First-principles data

unimolecular decomposition of the isolated SiCl₂(NH₂) cation to SiCl₂ + NH₂⁺
functional: ωB97M-V//ωB97X-D3(BJ)
remark: not checked against measurements
ΔE_diss(0 K): 6.84 eV

SnBr₂I⁻(g) → SnBrI⁻(g) + Br(g)
functional: ωB97M-V//ωB97X-D3(BJ)
remark: not checked against measurements
ΔE_diss(0 K): 3.60 eV

the gas-phase dissociation CHFI2⁺ (rearranged) → CFI2 + H⁺
functional: ωB97M-V//ωB97X-D3(BJ)
remark: not checked against measurements
ΔE_diss(0 K): 8.18 eV

gas-phase dissociation CF3CH=CHCF3⁻ → CF3CHCHCF2⁻ + F, parent molecule: (E)-1,1,1,4,4,4-hexafluoro-2-butene
functional: ωB97M-V//ωB97X-D3(BJ)
remark: not checked against measurements
ΔE_diss(0 K): 3.76 eV

SbF₃⁻(g) → SbF₂⁻(g) + F(g)
functional: ωB97M-V//ωB97X-D3(BJ)
remark: not checked against measurements
ΔE_diss(0 K): 4.55 eV

the gas-phase dissociation Ru(CO)3(tBu-dad)⁺ → Ru(CO)2(tBu-dad) + CO⁺, tBu-dad: 1,4-di-tert-butyl-1,4-diazabutadiene
functional: ωB97M-V//ωB97X-D3(BJ)
remark: not checked against measurements; a ground state's spin is unsure
ΔE_diss(0 K): 9.58 eV

gas-phase dissociation BH2(NMe2)⁺ → BH(NMe2) + H⁺
functional: ωB97M-V//ωB97X-D3(BJ)
remark: not checked against measurements
ΔE_diss(0 K): 8.87 eV

reaction SiCl⁻(g) → Si(g) + Cl⁻(g)
functional: ωB97M-V//ωB97X-D3(BJ)
remark: not checked against measurements
ΔE_diss(0 K): 1.99 eV

the gas-phase dissociation GeH3Me⁺ (in loosely held pieces) → GeH3⁺ + CH3
functional: ωB97M-V//ωB97X-D3(BJ)
remark: not checked against measurements
ΔE_diss(0 K): 1.58 eV

gas-phase dissociation Si(tBu)Cl2⁻ → Si(tBu)Cl⁻ + Cl
functional: ωB97M-V//ωB97X-D3(BJ)
remark: not checked against measurements
ΔE_diss(0 K): 4.80 eV

gas-phase dissociation MoO2Cl2(NMe3)⁺ (in loosely held pieces) → MoO2Cl2 + NMe3⁺
functional: ωB97M-V//ωB97X-D3(BJ)
remark: not checked against measurements
ΔE_diss(0 K): 0.38 eV

gas-phase dissociation C2F5CH=CH2⁺ → C2F5 + C2H3⁺, parent molecule: 3,3,4,4,4-pentafluoro-1-butene
functional: ωB97M-V//ωB97X-D3(BJ)
remark: not checked against measurements
ΔE_diss(0 K): 2.20 eV

reaction ReO₂Cl⁺(g) → ReO₂⁺(g) + Cl(g)
functional: ωB97M-V//ωB97X-D3(BJ)
remark: not checked against measurements; a ground state's spin is unsure
ΔE_diss(0 K): 4.20 eV

gas-phase bond cleavage in LaCl₂(SH)⁻ yielding LaCl(SH) + Cl⁻
functional: ωB97M-V//ωB97X-D3(BJ)
remark: not checked against measurements
ΔE_diss(0 K): 3.15 eV

the gas-phase dissociation CoBr(CO)3⁺ → CoBr(CO)2 + CO⁺
functional: ωB97M-V//ωB97X-D3(BJ)
remark: not checked against measurements; a ground state's spin is unsure
ΔE_diss(0 K): 6.65 eV

gas-phase dissociation SbCl2(OEt)⁻ → SbCl2 + OEt⁻
functional: ωB97M-V//ωB97X-D3(BJ)
remark: not checked against measurements
ΔE_diss(0 K): 2.99 eV

reaction SiHF₂I⁺(g) → SiHFI⁺(g) + F(g)
functional: ωB97M-V//ωB97X-D3(BJ)
remark: not checked against measurements
ΔE_diss(0 K): 4.39 eV

the gas-phase dissociation CuI⁻ → Cu + I⁻
functional: ωB97M-V//ωB97X-D3(BJ)
remark: not checked against measurements
ΔE_diss(0 K): 1.19 eV

gas-phase bond cleavage in ReI₃⁻ yielding ReI₂ + I⁻
functional: ωB97M-V//ωB97X-D3(BJ)
remark: not checked against measurements
ΔE_diss(0 K): 2.14 eV

MoF₂Cl₂⁻(g) → MoFCl₂⁻(g) + F(g)
functional: ωB97M-V//ωB97X-D3(BJ)
remark: not checked against measurements
ΔE_diss(0 K): 5.10 eV

gas-phase dissociation MoCl2(NCMe)⁻ → MoCl2⁻ + MeCN, NCMe: acetonitrile
functional: ωB97M-V//ωB97X-D3(BJ)
remark: not checked against measurements; a ground state's spin is unsure
ΔE_diss(0 K): 1.02 eV

gas-phase dissociation Ta(NEt)Cl3⁻ → Ta(NEt)Cl2⁻ + Cl
functional: ωB97M-V//ωB97X-D3(BJ)
remark: not checked against measurements
ΔE_diss(0 K): 4.64 eV

PdF₄⁻(g) → PdF₃⁻(g) + F(g)
functional: ωB97M-V//ωB97X-D3(BJ)
remark: not checked against measurements
ΔE_diss(0 K): 2.93 eV

reaction InHFCl⁺(g) → InFCl⁺(g) + H(g)
functional: ωB97M-V//ωB97X-D3(BJ)
remark: not checked against measurements
ΔE_diss(0 K): 0.44 eV